DFT results

PBEsol run on magnesium oxide MgO (P42/mnm, tetragonal) finished: enthalpy of formation = -2.63 eV per atom; vs measured: MgO (periclase, Fm-3m): formation enthalpy = -601.49 kJ/mol (298 K, calorimetry)